Compound; Symmetry; Case; Theory; Remark; Result
NiCu8; I4/mmm; -; r2SCAN; -; "lattice parameter a 7.555 Å; lattice parameter c 3.573 Å; density 9.235 g cm⁻³; average nearest-neighbor distance 2.505 Å; Cu–neighbour distance averaged over the 12 closest atoms 2.522 Å"
Zr₂TiSi₂; P4/mbm, tetragonal; vanadium incorporated on the Ti sublattice, 1 in 6; r2SCAN; -; substitution energy E_sub 0.50 eV
MgRuAs; Pnma, orthorhombic; neutral Nᵢ center, 24-atom cell, from the pure elements; PBEsol; -; ΔEf 1.16 eV
Ta₃Mo; Fm3̄m, cubic; neutral V_Mo center, 32-atom cell, Ta-rich; SevenNet-0 (machine-learned potential); -; ΔEf 2.90 eV
LaCo2Ga5; Immm; (010) surface, 10.2 Å film; HSE03; -; density of states within about 0.2 eV of the Fermi energy 0.397 states/eV per atom
CuHgSI; Pna2₁, orthorhombic; -; HSE06; -; computed bandgap energy 1.76 eV
ZnSnPSb; Cc, monoclinic; -; HSE06; -; reciprocal of the direction-averaged inverse hole effective mass 0.128 m_0
MgCd₄S₃Se₂; Cm, monoclinic; -; GW (G0W0@r²SCAN); -; "computed largest gap near EF 2.103 eV; computed gap between the highest occupied and lowest unoccupied levels 2.103 eV"
Ti₄AgAl₅(1 1 0) slab; P4/mmm, tetragonal; 8.0 Å film; vdW-DF3-opt1; -; density of states within about 0.2 eV of the Fermi energy 0.905 states/eV per atom
KNaLaTaO₅; P4/nmm, tetragonal; Ti_Ta center, 1 in 4; r2SCAN; -; "total magnetization of the cell 1 μB; maximum site-projected spin moment 0.221 μB"
ordered Y₂Si₁.₅Ge₁.₅; Cm, monoclinic; -; PBEsol; -; "density of states within about 0.4 eV of the Fermi energy 0.340 states/eV per atom; mixing energy relative to Y₂Ge₃ and Y₂Si₃ in the Immm structure 5.079 meV/atom"
Sc₅S₆; C2/m, monoclinic; Mo_Sc center (site 3 of 3), 1 in 15; r²SCAN+rVV10; -; substitution energy E_sub 4.26 eV
Ba2SrIn; P4mm; neutral C interstitial, 32-atom cell; r²SCAN+SOC; -; density of states within about 0.4 eV of the Fermi energy 1.038 states/eV per atom
Tl₃SCl; C2/m, monoclinic; In_Tl center (next to 3 S), 1 in 18; rMS-RPBEl; -; computed gap between the highest occupied and lowest unoccupied levels 0.161 eV
BaPtAuBiSb(0 1 0) slab; P2₁/m, monoclinic; 4.8 Å film; r²SCAN+D3(BJ)+SOC; -; computed bandgap energy 0.00 eV
Pt2ZnSi2; C2/m; -; r2SCAN; -; "lattice parameter a 5.479 Å; unit-cell edge length b 6.837 Å; lattice parameter c 4.507 Å; conventional unit cell angle β 108.0 degrees"
PoGa2Se4; I4/m; (100) surface, 11.3 Å film; PBEsol; -; E_vac − E_VBM 5.45 eV
ordered Hg₀.₅Zn₀.₅S; Cm, monoclinic; -; Stillinger-Weber (force field); -; min. optical phonon freq. at Γ (imag. as negative) 57.68 1/cm
Ru₄Pt₃; I4/mmm, tetragonal; -; PET-MAD-S 1.6 (machine-learned potential); without LO-TO splitting; ω_max(Γ) 255 1/cm
MgCu2Se2; -; (11-20) film, about 8 Å thick (on the ordered crystal's own axes); LDA; -; computed bandgap energy 0.65 eV
Sc₂MnRh₅B₂; P4/mbm, tetragonal; -; r²SCAN+rVV10; not the ground state; "density of states within about 0.4 eV of the Fermi energy 0.358 states/eV per atom; spin polarization P close to the Fermi level 27.49 %; maximum site-projected spin moment 3.937 μB"
silver(II,III) oxide; -; (010) thin film, about 9 Å thick, with S for the outermost O; r2SCAN; -; computed bandgap energy 0.00 eV
In₄NPAs₂; P4̄2m, tetragonal; S_As center, 1 in 8; LDA; -; density of states within about 0.4 eV of the Fermi energy 0.099 states/eV per atom
CuTa2O6; P-1; -; LDA+U; "not the ground state; doubtful"; reciprocal of the direction-averaged inverse hole effective mass 1.119 m_0